We ran derived from HSE06, and from the study of a defect (r2SCAN, against HSE06's band edges) on a cobalt-on-aluminum substitution (Co_Al) in GaAlAsP in R3m, No. 160 and found that its distance of the Co acceptor transition level from the nearest band edge is 0.36 eV.

We ran r2SCAN+rVV10 on La4As3 in I-43d, No. 220 and found that its mass per unit volume is 6.70 g/cc, its decomposition energy ΔEd (compound minus competing phases) is 21 meV/atom, its cohesive energy (E_coh) is 5.28 eV atom⁻¹ and its DOS(EF) is 1.05 per eV per atom.

When N on O's site in SiO2 in Pm-3m is calculated with the study of a defect (r2SCAN, along one configuration coordinate), the defect Huang-Rhys factor S is 12.3 and the room-temperature spectral width of the acceptor emission is 0.838 eV.

We ran r2SCAN+rVV10, with faces that a learned potential relaxed and DFT didn't on Al3Se2S2 in C2/m and found that its 5 nm particle formation energy from slabs optimized with a machine learning potential rather than DFT is -0.884 eV atom⁻¹.

When Pd4Ag5 in I4/mmm, No. 139 is calculated with r2SCAN meta-GGA, the incompressibility is 136 GPa.

We ran derived from HSE06, and from the study of doping limits (r2SCAN+rVV10, against HSE06's band edges) on MgMo3S4 in P-1, No. 2 and found that its energy span from the hole-doping limit to the electron-doping limit is 0.67 eV.

When LuZr5Ge4 in Amm2, No. 38 is calculated with r2SCAN meta-GGA, the largest local moment is 0.15 μB, the net magnetization is 0.07 T, the unsigned degree of spin polarisation at EF is 9 % and the lowest energy among non-FM spin configurations, referenced to FM is 4 meV per magnetic atom.

We ran r2SCAN meta-GGA on Y3Mg2Os in Cmmm, No. 65 and found that its formation energy per atom is -0.2 eV atom⁻¹.

We ran HSE06 hybrid DFT on CsLuCdSe3 in Cmcm, No. 63 and found that its calculated bandgap is 3.1 eV.

When W3Mo5 in Pmm2 is calculated with r2SCAN meta-GGA, the specific surface energy of the easiest face in its most favourable termination is 3.04 J/m² and the work function of the most stable termination of the lowest-energy surface is 4.50 eV.

When GdRhTe in Pnma, No. 62 is calculated with r2SCAN meta-GGA (remark: the magnetic order is undecided), the net magnetic moment μ is 2.3 μB per atom.

When a (001) slab of Zr4Cu3 in I4/mmm, No. 139 is calculated with r2SCAN meta-GGA, the electron work function is 4.4 eV.